Computed values

We ran HSE06 hybrid DFT on Zn substituting for Al paired with Be substituting for Al in w-aluminum nitride (charge +1, spin 3/2, about Cs symmetry, nucleus: Al with 4 N at 1.87 to 1.92 Å, 3.79 Å from the atom with the most spin, mean of 2 alike) (remark: a lower, rearranged state exists; a state with opposed spins is lower; the ground state is unsure; the isotropic part lacks core polarization) and found that its ²⁷Al isotropic hyperfine coupling constant is -8.47 MHz and its ²⁷Al anisotropic hyperfine constant b (A∥ = a + 2b) is 0.35 MHz. When the reaction HCl(g) → HCl(surface, split or whole) on hydrogen-terminated diamond(100) (2×1), a single H on every dimer atom, after 3.0 HCl per nm² have adsorbed (A = 1.01 nm² per surface cell) is calculated with HSE06//r²SCAN+rVV10 (remark: r2SCAN+rVV10 missed its lab check on metals; a rebuilt layer, which a real surface needn't reach), the cumulative average reaction energy up to this coverage, starting from zero is 0.36 eV and the coverage-averaged reaction energy, 2.0 nm⁻² → this coverage is -0.10 eV. We ran r²SCAN + Landauer transport on the Ni-doped Σ7 (0001) twist grain boundary of hcp Ru (replacing Ru, 0.75 solute atoms per nm²) (remark: this method missed its lab check on pure metals' clean boundaries; may not be converged) and found that its solute-induced increase in specific grain boundary resistance is -0.007 fΩ m², its area-specific resistance is 0.620 fΩ m², its average electron reflection coefficient is 51.1 % and its Landauer conductance divided by cross-sectional area is 0.8243 ×10¹⁵ S/m². We ran transition-state theory on RPBE//r²SCAN+rVV10 on the etch step (*Si)SiF3 + Br(g) → *Si• + SiBrF3(g) (Br• breaking the last Si-Si back bond; once the site has reacted with 2 F2) on F-terminated Si(100)-(2×1), one F per dimer atom (A = 1.18 nm² per surface cell) (remark: r2SCAN+rVV10 missed its lab check on barriers; a barrierless path may exist; semilocal DFT tends to lower or remove radicals' barriers; without the halogen atom's spin-orbit coupling) and found that its log10 of the rate per vacant site in s⁻¹ for barrier crossing from the gas phase, 1 Torr and 25 °C is -3.0, its log10 of the rate per vacant site in s⁻¹ for barrier crossing from the gas phase, 1 Torr and 250 °C is 0.0 and its log10 of the rate per vacant site in s⁻¹ for barrier crossing from the gas phase, 1 Torr and 600 °C is 1.6. We ran HSE06 on r²SCAN geometries on N interstitial at the C core of the vacancy-type Frank partial in silicon carbide (P63mc) (4H polytype, b = 1/4[0001], ξ along ⟨11-20⟩, faulted (0001) plane, lowest-energy core among those searched, 12.3 Å line length per defect) (remark: not checked against measurements) and found that its equilibrium charge state q at the dislocation core for EF = E_VBM + Eg/2 is 1 e, its most stable charge state in the bulk with the Fermi level at mid-gap is 0.00 e, its charge transition level ε(+2/+1) at the dislocation core, relative to the bulk VBM is 0.85 eV, its charge transition level ε(+1/0) at the dislocation core, relative to the bulk VBM is 1.77 eV, its charge transition level ε(0/-1) at the dislocation core, relative to the bulk VBM is 2.11 eV and its charge transition level ε(+3/+1) in the bulk, relative to the VBM is 0.67 eV. When the gas-phase reaction Ti(CH3O)Br3 + CH3OH → Ti(CH3O)2Br2 + HBr is calculated with PBE0-D3(BJ)//ωB97X-D3(BJ) (remark: the same calculation in ωB97M-V missed its lab check on activation energies), the activation enthalpy at 298 K relative to the separated reactants on the singlet surface is 11.1 kJ mol⁻¹. When Pnma NiSi(010) ∥ TaN(0001) (WC-type, Ta-terminated) coincidence interface with C on an Si site (areal solute density 1/1.42 nm⁻², commensurate 5:19 surface cells, θ = 7.4°, ε(TaN) = 3.5%, -3%) is calculated with r2SCAN meta-GGA (remark: this method missed its lab check; an idealized interface, with no sites tried inside the TaN; the host has moments that may be an artifact; the conductor would break within itself first), the change in Griffith work of interfacial separation per solute atom (Rice-Wang, negative if embrittling), solute on the TaN fracture surface is -0.80 eV and the W_sep(segregated) − W_sep(clean) per unit area, solute on the TaN fracture surface is -0.09 J m-2. We ran r²SCAN with HSE06 band edges on Rh substituting for Ga in ordered Ga0.25Al0.75P (P-43m) (ordered phase of the alloy) (remark: a charge may not be stable) and found that its maximum stable charge state, q_max is 2 e. When one Ar atom in Ta3N5 in non-crystalline form (energetically preferred site in one glass model, centered 2.13 Å from the nearest atom of the unperturbed network, closest approach Ar–N at 2.63 Å) is calculated with PBE0-D3(BJ) on r²SCAN+rVV10 geometries (remark: not checked against measurements; a learned potential made the glass), the incorporation energy E_inc (free-gas reference, negative means bound) is 1.30 eV. We ran RPBE//r²SCAN+rVV10 on the reaction Sn(NMe2)4* → Sn vacancy + Sn(NMe2)4(g) at a top Sn atom (originally bonded to 6 F) on (001) SnF4 (A = 1.65 nm² per surface cell) (remark: not checked against measurements; a state may be metastable) and found that its energy cost of releasing the etch product from the surface into the gas phase is 1.18 eV. We ran r²SCAN+rVV10 on a slab of hexagonal wurtzite Zn0.67Mg0.33O(0001) in contact on both sides with the Mo-terminated surface of short-circuited MoN(0001) electrodes (8 cation planes thick, ordered alloy with zigzag chains of the rarer cation, NiAs-type MoN strained to fit the film, single domain, planes counted from the interface that the polarization points away from) (remark: not checked against measurements; an interface reacted) and found that its DOS at the Fermi level in cation layer 1 is 0.017 per eV per cation, its DOS at the Fermi level in cation layer 2 is 0.0026 per eV per cation, its DOS at the Fermi level in cation layer 3 is 0.0032 per eV per cation, its DOS at the Fermi level in cation layer 4 is 0.0046 per eV per cation, its DOS at the Fermi level in cation layer 5 is 0.0066 per eV per cation and its DOS at the Fermi level in cation layer 6 is 0.0095 per eV per cation. When the oxygen vacancy with an added fluorine atom near the interface of amorphous Al2O3 deposited on β-Ga2O3(-201) (6.0 Å on the β-Ga2O3 side of interface 1) is calculated with HISS (remark: one site in one model; shallow levels aren't counted), the stable charge across the gap of β-Ga2O3 is 1 e. We ran ωB97M-V/SMD//B3LYP-D4 on the first transition state (TS1) along the pathway by which HF breaks the Hf–O bond of HfF3-OHf(OH)3 (a cluster representing HfO2) in water (3 further explicit waters, etchant at 1 mol/L, a path on which the metal first binds the new group; at this point: Hf-F forms and H transfer) and found that its Wiberg bond index of the Hf–O bond to the leaving group is 0.48, its charge of the central Hf in Knizia's intrinsic atomic orbital scheme is 1.95 e, its IAO partial charge of the leaving oxygen atom is -0.81 e and its WBI(Hf–F, forming) is 0.04. When Ir on Ga's site in wurtzite GaN (P63mc) (in its lowest form at each charge) is calculated with HSE06 hybrid DFT (remark: it may have changed its form; not checked against measurements), the formation enthalpy change of the defect in charge state 0 with -2% equibiaxial strain in the (001) plane is 201 meV. When near-interface oxygen vacancy in a-SiO2/a-InGaZnO4, structural model 2 (0.5 Å into the amorphous InGaZnO4 from interface 2, total charge 0, reaction: the O vacancy + H2 → 2 H on its cations) is calculated with r²SCAN+rVV10 (remark: one path at one site in one model; not checked against measurements), the initial-state energy relative to the isolated neutral site and gas-phase H2 is 0.24 eV, the transition-state energy relative to the isolated neutral site and gas-phase H2 is 1.41 eV and the relative energy of the final state (zero: separated neutral site and H2 gas molecule) is -0.75 eV. When the reaction O-Fe(C5H5)* + H2S → O-Fe(SH)* + CpH (co-reactant's ligand exchange; following O-H* + FeCp2 → O-Fe(C5H5)* + CpH; the grafted Fe is bonded to one O and one OH of the surface) on hydroxylated (101) surface of α-cristobalite SiO2, 4.9 OH nm⁻², all single silanols (lateral cell area of 1.63 nm²) is calculated with RPBE//r²SCAN+rVV10 (remark: r2SCAN+rVV10 missed its lab check on barriers), the barrier height referenced to the adsorbed state is 0.41 eV, the saddle-point energy relative to the separated reactants is 0.42 eV, the reverse barrier from the adsorbed products is 0.71 eV and the overall energy barrier including desorption (largest rise from any state to a later one) is 0.42 eV. We ran LAK ΔSCF on r²SCAN geometries on an O atom (neighbours In at 2.05 Å (which has 6 O), In at 2.14 Å (6 O), In at 2.24 Å (7 O), In at 2.57 Å (6 O)) in am-In2O3 (melt-quench model no. 6, without defects) (remark: not checked against measurements; a learned potential made the glass) and found that its O 1s core-level binding energy shift relative to the O average in the defect-free film is -0.46 eV. We ran r²SCAN+rVV10 + spin-orbit coupling on Sn adatom on free-standing monolayer black phosphorus (remark: such values missed their lab check) and found that its ε(+1/0) − Ev is 0.36 eV, its Ec − ε(+1/0) is 0.67 eV and its vacuum-referenced (+1/0) charge transition level is -4.83 eV. We ran DFT-LDA on ZrO2, tetragonal, S.G. P42/nmc, cation sites 6.25% Ca and 6.25% Mo (cell and ions relaxed to zero stress, single Zr28Ca2Mo2O64 SQS cell) (remark: the same calculation in r2SCAN+rVV10 missed its lab check) and found that its orientationally averaged static dielectric constant, clamped cell is 38.8, its lowest principal clamped static permittivity ε^S is 29.7, its intermediate principal clamped static permittivity ε^S is 34.7 and its highest principal static k value at fixed strain is 51.9. When a gain peak (mostly the N-C stretch of CH3 bonded to N; the higher in wavenumber of 2 such) in the infrared difference spectrum (after less before, reacting groups only, field normal to the surface, 20 cm-1 line width) of the step Ge-H* + Hf(NEtMe)4 → Ge-Hf(NEtMe)3* + HNEtMe on Ge(100)-(2×1), with one H on each dimer atom (1.3 nm² cell) is calculated with r²SCAN+rVV10 (remark: not checked against measurements; the product may have lower forms), the increase in IIR per cell, reported as one line of the same peak amplitude is 12 km/mol. When the abstraction reaction Ga(C2H5)3 + Cl → Ga(CH3CH)(C2H5)2 + HCl in the gas phase is calculated with ωB97M-V//ωB97X-D3(BJ), the ΔH of reaction at 298 K is -40.1 kJ mol⁻¹, the molar Gibbs energy change on reaction at 100 °C and a pressure of 1 bar is -52.4 kJ mol⁻¹, the molar Gibbs energy change on reaction at 200 °C and a pressure of 1 bar is -55.9 kJ mol⁻¹, the molar Gibbs energy change on reaction at 300 °C and a pressure of 1 bar is -59.4 kJ mol⁻¹ and the molar Gibbs energy change on reaction at 400 °C and a pressure of 1 bar is -63.0 kJ mol⁻¹. When an O atom (bonded to 3 Ga; 3.80 Å from the defect) at an O vacancy (charge +2; the missing O was bonded to 2 Ga and 1 Zn; nearest metals Ga at 2.1 Å, Ga at 2.5 Å, Zn at 2.6 Å, Ga at 2.9 Å and Ga at 3.3 Å) in amorphous Ga-Zn mixed oxide with a molar Ga-to-Zn ratio of 5:1 is calculated with r2SCAN meta-GGA (remark: such values missed their lab check; a learned potential made the glass; includes a lasting rearrangement of the glass), the ¹⁷O quadrupole coupling constant (C_Q) is 5.33 MHz and the electric-field-gradient (EFG) asymmetry η is 0.27. When the etch step (*N)2(*NH)Si(SH) + HCl(g) → (*N)2(*NH)SiCl + H2S(g) (HCl replacing SH) on β-Si3N4(0001) with 6.0 NH2 and 6.0 NH per nm² (1.50 nm² cell) is calculated with r²SCAN+rVV10 (remark: not checked against measurements; a proton is already shared or passed in the adsorbed state), the energy of adsorption before reaction (negative = favourable) is -1.01 eV. We ran transition-state theory on r²SCAN+rVV10 on the reaction As-As + HF → As-F + H-As of one molecule with one As-As bond in As2Se3 in non-crystalline form (bond length 2.51 Å at one typical site, As under attack bonded to 2 Se and 1 As, leaving As to 2 Se and 1 As, inclined 94° and 101° to the bond) (remark: not checked against measurements; a learned potential made the glass; the highest of 3 saddles; a higher saddle may lie on the way; no tunnelling or back reaction) and found that its log₁₀ A (pre-exponential factor A in s⁻¹, with zero-point correction, 25 °C) is 13.3, its lg k at 400 °C (rate constant k in s⁻¹, reactant molecule already beside the bond) is -0.5, its log₁₀ of the pseudo-first-order rate constant per bond in s⁻¹, in equilibrium with gas at 1 bar and 400 °C is -5.5, its log₁₀ A (pre-exponential factor A in s⁻¹, with zero-point correction, 400 °C) is 12.8, its lg k at 900 °C (rate constant k in s⁻¹, reactant molecule already beside the bond) is 5.0 and its log₁₀ of the pseudo-first-order rate constant per bond in s⁻¹, in equilibrium with gas at 1 bar and 900 °C is -0.7. We ran r²SCAN on r²SCAN+rVV10 geometries on a Ti atom (in Cl2Ti; bonded to 2 Cl, and to 3 Ta of the surface) of the adsorbed product of the step TiCl3* → TiCl2* + Cl* (earlier: TiCl4 dissociates at its bond to Cl) on pristine tantalum (110) substrate (adsorption density 0.81 nm⁻²) (remark: may be in another magnetic state; the product may have lower forms) and found that its Bader effective charge of titanium in the ground state is 0.93 e and its local spin magnetic moment on Ti in the ground state is 0.08 μB. When Ir(C2H4)2(acac) adsorbed on Ir(211) precovered with 1.6 acac per nm² (1.82 nm² cell, acac: acetylacetonate) is calculated with RPBE//rev-vdW-DF2 (remark: the same calculation in rev-vdW-DF2 missed its lab check on clean surfaces; the layer has a lower arrangement that the search missed; the search may have missed a lower arrangement of the layer), the adsorption energy E_ads (negative = bound) is 0.26 eV. When Al on Ge's site next to Al on Ge's site in rutile GeO2 (P42/mnm) (charge -1, spin 1/2, about Cs symmetry, nucleus: Al with 6 O at 1.84 to 1.97 Å, part of the defect, 1.97 Å from the atom with the most spin) is calculated with PBEsol on HSE06 geometries (remark: the isotropic part lacks core polarization), the ²⁷Al isotropic hyperfine coupling constant is -11.2 MHz and the ²⁷Al anisotropic hyperfine constant b (A∥ = a + 2b) is 0.40 MHz. We ran optB86b-vdW on r²SCAN geometries on Pt dissolved in molybdenum monocarbide (P-6m2) (element-rich limits at μi = μi(pure element) or where a vacancy formation energy reaches zero, other compounds neglected) (remark: not checked against measurements) and found that its equilibrium activation energy for diffusion by the interstitial mechanism, relative to its most stable site (Mo-rich limit) is 8.61 eV and its equilibrium activation energy for diffusion by the interstitial mechanism, relative to its most stable site (C-rich limit) is 9.06 eV. When H loss from adsorbed HCOOH to give HCOO* and H* on Rh(111) after preadsorption of 1.3 C5H5 per nm² (lateral cell area: 1.57 nm²) is calculated with optB88-vdW//rev-vdW-DF2 (remark: not checked against measurements), the energy change of the surface reaction, each species adsorbed on its own is -0.79 eV. We ran PBE0-D3(BJ)/SMD//B3LYP-D4 on the oxidation of Ge(SiH3)2(OH)-SiH3 (cluster model of SiGe) at the Ge-Si bond by CH₃CO₃H in the presence of HF in water (3 additional explicit water molecules, 1 M preassociated etchant, single-step oxidation) (remark: this method missed its lab check) and found that its Gibbs free energy of association of the separated reactants into the reactant complex at 25 °C is 16.9 kJ mol⁻¹, its Gibbs energy of the transition state relative to the separated reactants (Ge-O forms, Si-O forms, Ge-Si breaks, O-O breaks and H transfer, 25 °C) is 63.8 kJ mol⁻¹ and its relative free energy of the product complex (PC) at 25 °C, with the sum of the isolated reactants set to zero is -414.0 kJ mol⁻¹. We ran LAK on r²SCAN geometries on an O atom (bonded to 2 In and 1 Zn at 1.94 to 2.13 Å) in amorphous In-Zn oxide (In:Zn = 1:1) (defect-free, quenched sample 7) (remark: such values missed their lab check; a learned potential made the glass; the sign means little, as η is near 1) and found that its ¹⁷O quadrupole coupling constant (C_Q) is 2.84 MHz. We ran TASK on r²SCAN geometries on diamond:Al (Fd-3m host, 0.781% Al occupancy of the C sites, 1.4×10²¹ dopants per cm³) (periodic dopants in charge state q = 0, undoped lattice parameters from r2SCAN, w/o SOC) (remark: not checked against measurements; its carriers are neither clearly free nor bound; the valence band edge is ill-defined) and found that its calculated VBM-referenced mean energy of the in-gap impurity band (IB) for majority spin is 0.16 eV, its calculated E_bottom(in-gap impurity band, majority spin) − EV is 0.00 eV, its calculated upper edge of the majority-spin impurity band in the gap, measured from the valence band maximum is 0.41 eV, its occupancy of the majority-spin in-gap impurity band is 72 %, its Al site-projected character of the majority-spin impurity band (IB) within the bandgap is 10 % and its contribution of the atoms neighboring Al to the majority-spin in-gap impurity band is 27 %.